Simulation summary

- fcc Ir [Fm-3m], Au on Ir's site: DFT-PBEsol (remark: this method missed its lab check) elastic dipole P, with P_ij = P δ_ij (positive for expansion of the host) 6.5 eV